Relaxed structures from a DFT study of the aqueous cleavage of the Si-O bond of Si(CH3)2(OH)-OSiH3 (a cluster model of a low-k organosilicate) by HF with H3PO4; 3 further explicit waters, its parts already together

They can include metastable forms and fragments. Learned potentials proposed many of the starting structures.

The reactants' complex (2 C, 1 F, 20 H, 9 O, 1 P and 2 Si atoms, singlet), relaxed in B3LYP-D4 in a continuum of water:
35
pbc="F F F"
C 2.939 0.427 0.2
Si 1.866 -1.072 0.031
C 2.77 -2.675 -0.147
O 0.867 -0.933 -1.288
O 0.902 -1.123 1.399
Si 0.034 -2.241 2.261
F -0.374 3.013 -2.603
O -0.814 1.161 -1.088
P -2.021 1.048 -0.188
O -2.318 -0.423 0.215
O -3.324 1.594 -0.853
O -1.866 1.854 1.139
O -1.523 -2.254 -1.378
O 0.316 1.419 2.416
O -3.025 3.776 -2.201
H 3.549 0.371 1.116
H 2.328 1.343 0.248
H 3.618 0.512 -0.663
H 3.418 -2.856 0.726
H 2.066 -3.518 -0.236
H 3.404 -2.664 -1.049
H 0.299 -0.121 -1.299
H -0.932 -1.503 3.104
H -0.679 -3.164 1.347
H 0.954 -3.023 3.122
H -0.54 2.249 -1.973
H -0.988 1.703 1.651
H -2.041 -1.17 -0.44
H -3.235 2.479 -1.36
H -1.519 -3.11 -0.922
H -0.576 -1.977 -1.427
H 0.614 0.543 2.084
H 1.014 2.039 2.152
H -3.105 4.573 -1.653
H -2.077 3.724 -2.443

The products' complex (2 C, 1 F, 20 H, 9 O, 1 P and 2 Si atoms, singlet), relaxed in B3LYP-D4 in a continuum of water:
35
pbc="F F F"
C -3.448 0.635 -2.389
Si -2.014 -0.283 -1.688
C -0.801 -0.938 -2.915
O -1.29 0.646 -0.535
O 0.549 1.352 2.938
Si 0.265 2.905 2.433
F -2.602 -1.602 -0.885
O 2.468 -0.11 -0.125
P 1.625 -1.165 0.665
O 0.315 -0.62 1.157
O 2.563 -1.662 1.814
O 1.45 -2.398 -0.275
O 2.913 0.127 3.642
O 1.152 1.73 -1.364
O -0.792 -3.65 -0.107
H -4.164 0.914 -1.6
H -3.1 1.557 -2.883
H -3.972 0.022 -3.14
H -0.369 -0.108 -3.498
H -1.286 -1.636 -3.617
H 0.021 -1.465 -2.407
H 0.399 0.618 2.28
H 1.153 3.274 1.301
H -1.146 3.073 2.004
H 0.549 3.777 3.595
H -1.504 -3.04 -0.376
H 1.947 0.617 -0.625
H -0.71 0.177 0.127
H 2.752 -0.966 2.542
H 2.121 0.697 3.49
H 3.679 0.694 3.461
H 0.218 1.533 -1.126
H 1.342 2.593 -0.963
H -0.846 -4.396 -0.726
H 0.563 -2.904 -0.205

An intermediate (2 C, 1 F, 20 H, 9 O, 1 P and 2 Si atoms, singlet), relaxed in B3LYP-D4 in a continuum of water:
35
pbc="F F F"
C 2.537 0.707 -0.271
Si 0.993 1.747 -0.405
C 0.569 2.862 -1.84
O 0.34 0.196 -1.753
O -0.288 1.268 0.584
Si -0.566 1.662 2.175
F 1.496 2.984 0.67
O -1.078 -4.359 -0.135
P -0.443 -2.977 0.315
O -1.563 -2.127 1.005
O 0.176 -2.336 -0.87
O 0.535 -3.378 1.467
O 1.763 -1.44 2.66
O -2.496 -0.099 -0.301
O -2.117 0.437 -2.984
H 3.115 0.976 0.626
H 3.181 0.875 -1.151
H 2.308 -0.368 -0.237
H -0.512 2.816 -2.05
H 0.834 3.907 -1.627
H 1.093 2.543 -2.754
H -0.494 0.335 -2.262
H 0.634 1.428 3.008
H -1.662 0.775 2.631
H -1.003 3.072 2.31
H 2.163 -0.819 2.029
H -1.547 -4.854 0.56
H -1.987 -1.383 0.456
H 0.272 -0.717 -1.375
H 2.502 -1.758 3.202
H 1.025 -2.611 1.927
H -3.272 0.286 0.135
H -1.733 0.488 -0.069
H -2.478 0.178 -2.107
H -2.299 -0.317 -3.566

An intermediate (2 C, 1 F, 20 H, 9 O, 1 P and 2 Si atoms, singlet), relaxed in B3LYP-D4 in a continuum of water:
35
pbc="F F F"
C -2.909 -0.355 -1.79
Si -1.247 0.272 -1.196
C 0.248 0.199 -2.324
O -1.168 0.992 0.369
O -0.77 -1.292 -0.353
Si -1.633 -2.46 0.412
F -1.603 1.981 -1.778
O 1.634 -1.076 0.436
P 1.823 -0.1 1.646
O 0.399 0.247 2.193
O 2.654 1.094 1.289
O 2.55 -0.876 2.791
O 2.549 2.622 -0.674
O 0.345 3.678 -1.236
O 1.427 -3.095 3.535
H -2.81 -1.354 -2.242
H -3.612 -0.445 -0.944
H -3.366 0.317 -2.531
H 0.1 0.798 -3.234
H 0.48 -0.838 -2.612
H 1.133 0.598 -1.804
H -1.342 1.944 0.374
H -0.702 -3.228 1.279
H -2.708 -1.887 1.263
H -2.254 -3.4 -0.556
H 0.896 -2.977 4.34
H 0.666 -1.208 0.093
H -0.275 0.574 1.474
H 2.539 1.954 0.14
H 1.595 3.018 -0.882
H 2.846 2.132 -1.461
H -0.4 3.062 -1.461
H 0.024 4.22 -0.498
H 0.788 -3.37 2.856
H 2.102 -1.739 3.089
